Computed values

According to DFT-r2SCAN, trigonal BiSnAu4La2 (space group P-3m1, #164) has a σ_abs/V for a small spherical nanoparticle in water at λ = 400–700 nm of 16 μm²/μm³ and a σ_abs/V for a small spherical nanoparticle in water at λ = 700–1350 nm of 6.0 μm²/μm³.

At the DFT-r2SCAN level, orthorhombic AuPd2Nb (space group Pmmn, #59) shows a σ_abs/V for a small spherical nanoparticle in water at λ = 400–700 nm of 10 μm²/μm³ and a σ_abs/V for a small spherical nanoparticle in water at λ = 700–1350 nm of 3.0 μm²/μm³.

At the DFT-r2SCAN level, monoclinic Ni7Hf3Si4 (space group C2/m, #12) shows a σ_abs/V for a small spherical nanoparticle in water at λ = 400–700 nm of 15 μm²/μm³ and a σ_abs/V for a small spherical nanoparticle in water at λ = 700–1350 nm of 5.3 μm²/μm³.

According to r2SCAN+rVV10, trigonal LaSr2Sb2 (space group P-3m1, #164) has a σ_abs/V for a small spherical nanoparticle in water at λ = 400–700 nm of 12 μm²/μm³ and a σ_abs/V for a small spherical nanoparticle in water at λ = 700–1350 nm of 3.8 μm²/μm³.

According to DFT-r2SCAN, TaFeRu2 (space group Fm-3m) has a σ_abs/V for a small spherical nanoparticle in water at λ = 400–700 nm of 8.1 μm²/μm³ and a σ_abs/V for a small spherical nanoparticle in water at λ = 700–1350 nm of 3.0 μm²/μm³.

At the DFT-r2SCAN level, tetragonal Cu8As (space group I4/mmm, #139) shows a σ_abs/V for a small spherical nanoparticle in water at λ = 400–700 nm of 20 μm²/μm³ and a σ_abs/V for a small spherical nanoparticle in water at λ = 700–1350 nm of 2.5 μm²/μm³.

At the DFT-r2SCAN level, Cu5Zn (space group P-62m) shows a σ_abs/V for a small spherical nanoparticle in water at λ = 400–700 nm of 22 μm²/μm³ and a σ_abs/V for a small spherical nanoparticle in water at λ = 700–1350 nm of 2.4 μm²/μm³.

According to DFT-r2SCAN, V6RhAs (space group Pm-3) has a σ_abs/V for a small spherical nanoparticle in water at λ = 400–700 nm of 10 μm²/μm³ and a σ_abs/V for a small spherical nanoparticle in water at λ = 700–1350 nm of 2.3 μm²/μm³.

According to DFT-r2SCAN, hexagonal Pt3LiB (space group P-62m, #189) has a σ_abs/V for a small spherical nanoparticle in water at λ = 400–700 nm of 17 μm²/μm³ and a σ_abs/V for a small spherical nanoparticle in water at λ = 700–1350 nm of 4.4 μm²/μm³.

According to r2SCAN+rVV10, orthorhombic SnInSr4N2 (space group Amm2, #38) has a σ_abs/V for a small spherical nanoparticle in water at λ = 400–700 nm of 22 μm²/μm³ and a σ_abs/V for a small spherical nanoparticle in water at λ = 700–1350 nm of 6.5 μm²/μm³.

According to DFT-r2SCAN, Y3Rh4Zn4 (space group Immm) has a σ_abs/V for a small spherical nanoparticle in water at λ = 400–700 nm of 14 μm²/μm³ and a σ_abs/V for a small spherical nanoparticle in water at λ = 700–1350 nm of 4.1 μm²/μm³.

At the DFT-r2SCAN level, LaZrCu10 (space group Pmmm) shows a σ_abs/V for a small spherical nanoparticle in water at λ = 400–700 nm of 22 μm²/μm³ and a σ_abs/V for a small spherical nanoparticle in water at λ = 700–1350 nm of 4.4 μm²/μm³.

At the r2SCAN+rVV10 level, BaPd2Bi2 (space group I4/mmm) shows a σ_abs/V for a small spherical nanoparticle in water at λ = 400–700 nm of 24 μm²/μm³ and a σ_abs/V for a small spherical nanoparticle in water at λ = 700–1350 nm of 7.9 μm²/μm³.

According to r2SCAN+rVV10, hexagonal Bi2GaLa (space group P6/mmm, #191) has a σ_abs/V for a small spherical nanoparticle in water at λ = 400–700 nm of 15 μm²/μm³ and a σ_abs/V for a small spherical nanoparticle in water at λ = 700–1350 nm of 5.1 μm²/μm³.

At the r2SCAN+rVV10 level, Bi2Ta3Se6 (space group P63/mcm) shows a σ_abs/V for a small spherical nanoparticle in water at λ = 400–700 nm of 12 μm²/μm³ and a σ_abs/V for a small spherical nanoparticle in water at λ = 700–1350 nm of 5.1 μm²/μm³.

According to DFT-r2SCAN, C15 Ir2Y has a σ_abs/V for a small spherical nanoparticle in water at λ = 400–700 nm of 10 μm²/μm³ and a σ_abs/V for a small spherical nanoparticle in water at λ = 700–1350 nm of 3.1 μm²/μm³.

At the DFT-r2SCAN level, LaZrTiIr2 (space group I-4m2) shows a σ_abs/V for a small spherical nanoparticle in water at λ = 400–700 nm of 14 μm²/μm³ and a σ_abs/V for a small spherical nanoparticle in water at λ = 700–1350 nm of 5.5 μm²/μm³.

At the DFT-r2SCAN level, tetragonal Ir12HfSc3 (space group P4/mmm, #123) shows a σ_abs/V for a small spherical nanoparticle in water at λ = 400–700 nm of 14 μm²/μm³ and a σ_abs/V for a small spherical nanoparticle in water at λ = 700–1350 nm of 3.4 μm²/μm³.

According to DFT-r2SCAN, BaAuAl (space group P213) has a σ_abs/V for a small spherical nanoparticle in water at λ = 400–700 nm of 21 μm²/μm³ and a σ_abs/V for a small spherical nanoparticle in water at λ = 700–1350 nm of 4.9 μm²/μm³.

According to DFT-r2SCAN, cubic PtIrMg6Sr2 (space group Fm-3m, #225) has a σ_abs/V for a small spherical nanoparticle in water at λ = 400–700 nm of 17 μm²/μm³ and a σ_abs/V for a small spherical nanoparticle in water at λ = 700–1350 nm of 11 μm²/μm³.

At the DFT-r2SCAN level, tetragonal GaZn2Rh4Ge (space group P4/mmm, #123) shows a σ_abs/V for a small spherical nanoparticle in water at λ = 400–700 nm of 15 μm²/μm³ and a σ_abs/V for a small spherical nanoparticle in water at λ = 700–1350 nm of 6.0 μm²/μm³.

According to DFT-r2SCAN, orthorhombic InAg5Eu (space group Pnma, #62) has a σ_abs/V for a small spherical nanoparticle in water at λ = 400–700 nm of 23 μm²/μm³ and a σ_abs/V for a small spherical nanoparticle in water at λ = 700–1350 nm of 3.8 μm²/μm³.

At the DFT-r2SCAN level, tetragonal Ag4PtCa5 (space group P4/mmm, #123) shows a σ_abs/V for a small spherical nanoparticle in water at λ = 400–700 nm of 44 μm²/μm³ and a σ_abs/V for a small spherical nanoparticle in water at λ = 700–1350 nm of 6.8 μm²/μm³.

At the DFT-r2SCAN level, orthorhombic YbLiSb (space group Pnma, #62) shows a σ_abs/V for a small spherical nanoparticle in water at λ = 400–700 nm of 5.3 μm²/μm³ and a σ_abs/V for a small spherical nanoparticle in water at λ = 700–1350 nm of 4.2 μm²/μm³.